Task: estimate the MACE-MPA-0 (machine-learned potential) result for the (11-20) surface of 1H-CaAlSi [P-6m2] (16.8 Å film).
Answer: surface energy 1.0 J/m2

Task: estimate the r2SCAN+D3(BJ) result for the (110) surface of β-brass (CuZn) [Pm-3m] (6.3 Å film) (remark: doubtful: it includes the strain energy of another functional's geometry).
Answer: surface energy 1.7 J/m2

Task: estimate the PET-OMat-S (machine-learned potential) result for the (001) NiS surface [No. 225] (d_slab = 14.0 Å).
Answer: surface energy 0.2 J/m2

Q: What does PBE give for the (010) TiVO4 surface [No. 31] (d_slab = 7.4 Å)?
A: The surface energy is 0.4 J/m2.

Task: estimate the PBE result for the (311) Rh surface [No. 225] (d_slab = 6.8 Å) (remark: doubtful: it includes the strain energy of another functional's geometry).
Answer: surface energy 2.4 J/m2

Q: What does MACE-MPA-0 (machine-learned potential) give for the (010) NiZnS4 surface [No. 14] (d_slab = 8.6 Å)?
A: The surface energy is 0.2 J/m2.

Task: estimate the PET-MAD-S 1.6 (machine-learned potential) result for the (100) surface of RbNaLi2O2 [Pmn21] (3.4 Å film).
Answer: surface energy 0.5 J/m2

Task: estimate the PET-MAD-S 1.6 (machine-learned potential) result for the (100) BaZnAsF surface [No. 129] (d_slab = 4.2 Å).
Answer: surface energy 0.7 J/m2

Task: estimate the r2SCAN result for the (100) surface of WGeSi [C2/m] (4.0 Å film) (remark: doubtful: it includes the strain energy of another functional's geometry).
Answer: surface energy 1.9 J/m2

Q: What does PBE give for the (010) ordered W0.5Mo0.5O2 surface [No. 65] (d_slab = 14.0 Å)?
A: The surface energy is 1.2 J/m2.

Task: estimate the MACE-MPA-0 (machine-learned potential) result for the (11-20) surface of CoCuAl [P3m1] (6.7 Å film).
Answer: surface energy 1.5 J/m2

Q: What does rSCAN give for the (10-11) CaMg2Sb2 surface [No. 164] (d_slab = 17.7 Å) (remark: doubtful: it includes the strain energy of another functional's geometry)?
A: The surface energy is 0.8 J/m2.